Calculated properties

Q: What does RPBE//r²SCAN+rVV10 give for the reaction H(g) → H(surface) on initially bare Al(110), after adsorbing 26.7 H per nm² (0.90 nm² cell) (remark: r2SCAN+rVV10 missed its lab check; a rebuilt layer, which a real surface needn't reach)?
A: The coverage-averaged reaction energy, 0 → this coverage is -2.19 eV.

Task: estimate the PBEsol on r²SCAN geometries result for Cu on Ni's site in amorphous Ni60Nb40 (mean over sites) (remark: not checked against measurements; a learned potential made the glass; only 2 sites gave a value).
Answer: ΔE$_{sub}$, reference: bulk Cu, bulk Ni 0.60 eV

Task: estimate the DD-RSH-CAM result for the point defect $\mathrm{W_{Ga}}$ in gallium(III) arsenide.
Answer: shortest W–As bond length, q = +1 2.44 Å, displacement of W from the lattice site in charge state +1 0.09 Å, shortest W–As bond length, q = 0 2.46 Å, displacement of W from the lattice site in charge state 0 0.07 Å, shortest W–As bond length, q = -1 2.40 Å and displacement of W from the lattice site in charge state -1 0.01 Å

Task: estimate the r²SCAN+rVV10 result for the reaction O-H* + Mo(NtBu)2(NMe2)2 → O-Mo(NtBu)(NHtBu)(NMe2)2* (Mo(NtBu)2(NMe2)2 = bis(tert-butylimido)bis(dimethylamido)molybdenum) on amorphous MoO3 with 4.1 OH per nm² (a model of molybdenum's native oxide) (1.46 nm² cell) (remark: one patch of a glass that a learned potential made).
Answer: d$_{TS}$(H–N) of the bond formed in the reaction 1.28 Å, d$_{TS}$(Mo–O) of the bond formed in the reaction 2.06 Å, d$_{TS}$(O–H) of the bond cleaved in the reaction 1.22 Å and minimum possible magnitude of the transition state's imaginary frequency 946 1/cm

Q: What does PBEsol ΔSCF on r²SCAN+rVV10 geometries give for a C atom (bonded to H, 2 C and Mg; one of 2 alike) of intact adsorbed MgCp2 on amorphous Al2O3 with 7.2 OH per nm² (coverage 0.90 per nm²) (remark: not checked against measurements; one small patch, and a learned potential made the glass; the surface is metastable, as it has a lower form; partly dissociated, with a bond stretched by over 18%; a bond of the surface opens)?
A: The C 1s XPS chemical shift vs. C bonded to H, 2 C and Mg in gaseous Cp2Mg is -2.06 eV.

Task: estimate the optB88-vdW//rev-vdW-DF2 result for N(CH$_3$)$_2$ adsorbed on Si-terminated tetragonal WSi$_2$(112) (slab cell with a surface area of 1.24 nm²) (remark: not checked against measurements; the surface itself rearranges).
Answer: average formation energy ΔE$_{form}$ per adsorbed species at 5.6 adsorbates/nm², with gaseous CH$_4$, NH$_3$ and H$_2$ as references 0.95 eV and average formation energy ΔE$_{form}$ per adsorbed species at 6.4 adsorbates/nm², with gaseous CH$_4$, NH$_3$ and H$_2$ as references 1.24 eV

Task: estimate the transition-state theory on r²SCAN+rVV10 result for the reaction [C4H9S]* + Hf(NMe2)4 → NMe2* + [C4H9S]Hf(NMe2)3* (Hf(NMe2)4 = tetrakis(dimethylamido)hafnium) at a full inhibitor layer of diethyl sulfide (bound by Et2S → C4H9S* + ½ H2; 2.7 per nm²) on bare Cu(111) (1.48 nm² cell, gas at 10 Pa) (remark: not checked against measurements; with estimated vibrations).
Answer: log10 of the frequency factor for reaction of the adsorbed molecule in s⁻¹ at 250 °C 9.9 and log10 k$_{fwd}$ (k$_{fwd}$ in s⁻¹, adsorbed reactant) at 250 °C -8.8

Task: estimate the hybrid DFT (HSE06) result for polar orthorhombic (Pca21) Hf0.5Zr0.5O2 with Cd on 9.38% of the cation sites and compensating vacancies on 4.69% of the O sites (stress-free, one quasi-random Zr15Hf14Cd3O61 cell, single domain, axis 1 the long one and 3 along the polarization as counted from fluorite) (remark: not checked against measurements; the polar phase is strongly distorted; a more distorted form of the stress-free polar phase is lower; functionals disagree widely).
Answer: d33 -1.6 pm/V and d$_{33}$,f of a substrate-clamped film along the c axis -1.94 pm/V

Task: estimate the r²SCAN+rVV10//PBE0-D3(BJ) result for the gas-phase reaction Si(CH3)3(OC(CF3)(CHC(CF3)(O))) → Si(CH3)3(OH) + CF3CCC(CF3)O (remark: the same calculation in ωB97M-V missed its lab check on main-group barriers).
Answer: transition-state enthalpy relative to reactants at 298 K, one step 302.2 kJ/mol

Q: What does transition-state theory on r²SCAN+rVV10 give for the reaction [I]* + HfCp(NMe2)3 → NMe2* + [I]Hf(C5H5)(NMe2)2 (HfCp(NMe2)3 = (cyclopentadienyl)tris(dimethylamido)hafnium) at a full inhibitor layer of iodoethane (bound by EtI → C2H5* + I*; 1.7 per nm²) on amorphous HfO$_2$ surface bearing 6.7 OH groups per nm² (surface cell area 1.19 nm², p = 10 Pa) (remark: not checked against measurements; from a constrained structure, not a true saddle; one patch of a glass that a learned potential made; other bonds change too; with estimated vibrations)?
A: The log10 of the net rate per site in s⁻¹ at 150 °C, ignoring competing reactions is -9.7, the log10 of the net rate per site in s⁻¹ at 250 °C, ignoring competing reactions is -9.2 and the log10 of the net rate per site in s⁻¹ at 350 °C, ignoring competing reactions is -8.9.

Q: What does ωB97M-V//ωB97X-D3(BJ) give for gaseous PhCOOH (name: benzoic acid)?
A: The ΔE for cation relaxation from the neutral equilibrium structure is -0.18 eV.

Q: What does RPBE//r²SCAN+rVV10 give for the reaction Co* + 2 Cl* + H2(g) → Co vacancy + CoHCl(g) + HCl(g) at a top Co atom (originally bonded to 5 Cl) on CoCl$_2$ surface with (10$\bar{1}$4) orientation (1.49 nm² slab cell) (remark: r2SCAN+rVV10 missed its lab check on which materials etch; a structure isn't fully relaxed)?
A: The overall reaction energy, normalized per atom removed is 2.47 eV.

Q: What does r²SCAN + Landauer transport give for B segregated to the Σ17 (530)[001] symmetrical tilt grain boundary in body-centered cubic Mo (interstitial, 1.15 solute atoms/nm²) (remark: this method missed its lab check on pure metals' clean boundaries; may not be converged)?
A: The excess specific resistance relative to the clean boundary is -0.044 fΩ m², the resistance–area product (RA) is 0.816 fΩ m², the average probability of electron reflection is 49.4 % and the Landauer G/A is 0.6057 ×10¹⁵ S/m².

Q: What does ωB97X-D3(BJ) give for gaseous RuOF2 (name: difluorooxoruthenium)?
A: The Ru-O internuclear distance is 1.586 Å, the distance between the central Ru atom and a coordinating F atom is 1.842 Å, the bond angle ∠(F–Ru–F) is 101 degrees and the angle subtended at Ru by F and O is 130 degrees.

Task: estimate the RPBE//rev-vdW-DF2 result for the reaction HI* → H* + I* on Si-terminated TaSi2(10-12).
Answer: activation energy (E$_a$) relative to the adsorbed reactant state 0.09 eV and energy of the activated complex relative to the reactant in the gas phase 0.13 eV

Q: What does CCSD(T)//ωB97X-D3(BJ) give for the gas-phase dissociative electron attachment e⁻ + TeH(NCO) → Te(NCO)⁻ + H (remark: not checked against measurements)?
A: The thermodynamic threshold energy at 0 K is 0.08 eV.